According to DFT (r2SCAN), an O atom (bonded to 2 Ga and 1 Zn; to 1 In, 2 Ga and 1 Zn without the defect; 3.40 Å from the defect) at an O vacancy (charge +2; the missing O was bonded to 1 In and 2 Ga; nearest metals Ga at 1.9 Å, Ga at 2.0 Å, In at 2.6 Å, In at 3.0 Å and Zn at 3.5 Å) in InGaZnO4 in a low-density amorphous state at 5.24 g/cm³ (remark: not checked against measurements; a learned potential made the glass; without the cell's charged background, about 0.2 eV higher per unit of positive charge; with the core hole its sign may differ) has an O 1s XPS binding energy shift (initial-state approximation) referenced to the mean of all O sites in the defect-free film of -0.32 eV and an O 1s binding energy shift in the initial-state approximation, relative to the same atom without the defect of -0.28 eV. At the DFT (r2SCAN) level, an O atom (bonded to 3 In and 1 Zn; 3.29 Å from the defect) at an O vacancy (charge +2; the missing O was bonded to 1 In and 3 Zn; nearest metals Zn at 2.3 Å, Zn at 2.3 Å, Zn at 2.5 Å, In at 2.5 Å and Zn at 3.0 Å) in In-Zn-O in the amorphous phase (In:Zn at. ratio 1:1) (remark: not checked against measurements; a learned potential made the glass; without the cell's charged background, about 0.2 eV higher per unit of positive charge; with the core hole its sign may differ) shows an O 1s XPS binding energy shift (initial-state approximation) referenced to the mean of all O sites in the defect-free film of 0.46 eV and an O 1s binding energy shift in the initial-state approximation, relative to the same atom without the defect of 0.29 eV. According to DFT (r2SCAN), an O atom (bonded to 3 In; 3.34 Å from the defect) at an O vacancy (charge +2; the missing O was bonded to 3 In; nearest metals In at 2.1 Å, In at 2.5 Å, In at 3.3 Å, In at 3.4 Å and In at 3.5 Å) in amorphous In2O3 (remark: not checked against measurements; a learned potential made the glass; includes a lasting rearrangement of the glass; without the cell's charged background, about 0.2 eV higher per unit of positive charge; with the core hole its sign may differ) has an O 1s XPS binding energy shift (initial-state approximation) referenced to the mean of all O sites in the defect-free film of 0.01 eV and an O 1s binding energy shift in the initial-state approximation, relative to the same atom without the defect of 0.56 eV. At the DFT (r2SCAN) level, an O atom (bonded to 3 In and 1 Zn; 2.71 Å from the defect) at interstitial H (charge -1; as H on metal; nearest metals Zn at 1.7 Å, In at 1.7 Å, Zn at 2.5 Å, In at 3.1 Å and In at 3.3 Å) in amorphous In-Ga-Zn-O (In:Ga:Zn = 5:1:3) (remark: not checked against measurements; a learned potential made the glass; usually not the lowest form at this charge; without the cell's charged background, about 0.2 eV higher per unit of positive charge; with the core hole its sign may differ) shows an O 1s XPS binding energy shift (initial-state approximation) referenced to the mean of all O sites in the defect-free film of -0.15 eV and an O 1s binding energy shift in the initial-state approximation, relative to the same atom without the defect of -0.22 eV. At the DFT (r2SCAN) level, an O atom (bonded to 3 In and 1 Ga; 3.86 Å from the defect) at an O vacancy holding two H (charge +2; as one H on metal and a hydroxyl; the missing O was bonded to 3 In; nearest metals In at 1.8 Å, In at 2.5 Å, In at 2.7 Å, Zn at 3.3 Å and In at 3.5 Å) in amorphous In-Ga-Zn-O (In:Ga:Zn = 3:1:1) (remark: not checked against measurements; a learned potential made the glass; without the cell's charged background, about 0.2 eV higher per unit of positive charge; with the core hole its sign may differ) shows an O 1s XPS binding energy shift (initial-state approximation) referenced to the mean of all O sites in the defect-free film of 0.30 eV and an O 1s binding energy shift in the initial-state approximation, relative to the same atom without the defect of -0.04 eV. At the DFT (r2SCAN) level, an O atom (bonded to 4 In; 3.16 Å from the defect) at an O vacancy holding one H (charge +1; as H on metal; the missing O was bonded to 2 In and 1 Ga; nearest metals Ga at 1.8 Å, In at 2.6 Å, In at 2.6 Å, Ga at 2.9 Å and In at 3.6 Å) in amorphous In-Ga oxide (In:Ga = 3:1) (remark: not checked against measurements; a learned potential made the glass; without the cell's charged background, about 0.2 eV higher per unit of positive charge; with the core hole its sign may differ) shows an O 1s XPS binding energy shift (initial-state approximation) referenced to the mean of all O sites in the defect-free film of 0.34 eV and an O 1s binding energy shift in the initial-state approximation, relative to the same atom without the defect of 0.10 eV. At the DFT (r2SCAN) level, an O atom (bonded to 1 Ga and 3 Zn; 2.58 Å from the defect) at an O vacancy holding two H (charge 0; as two H on metals; the missing O was bonded to 1 Ga and 3 Zn; nearest metals Zn at 1.6 Å, Ga at 1.9 Å, Zn at 1.9 Å, Zn at 3.0 Å and Zn at 3.2 Å) in amorphous Ga-Zn oxide (Ga:Zn = 1:2) (remark: not checked against measurements; a learned potential made the glass; with the core hole its sign may differ) shows an O 1s XPS binding energy shift (initial-state approximation) referenced to the mean of all O sites in the defect-free film of 0.39 eV and an O 1s binding energy shift in the initial-state approximation, relative to the same atom without the defect of 0.21 eV. According to DFT (r2SCAN), an O atom (bonded to 2 In and 1 Ga; 2.63 Å from the defect) at an O vacancy holding one H (charge -1; as H on metal; the missing O was bonded to 3 In and 1 Ga; nearest metals Ga at 1.7 Å, In at 1.8 Å, In at 2.5 Å, Ga at 3.6 Å and Ga at 3.7 Å) in amorphous In-Ga oxide (In:Ga = 1:1) (remark: not checked against measurements; a learned potential made the glass; metals trap two of the electrons, and in HSE06 such forms are almost never as stable as charge +1; without the cell's charged background, about 0.2 eV higher per unit of positive charge; with the core hole its sign may differ) has an O 1s XPS binding energy shift (initial-state approximation) referenced to the mean of all O sites in the defect-free film of 0.09 eV and an O 1s binding energy shift in the initial-state approximation, relative to the same atom without the defect of 0.31 eV.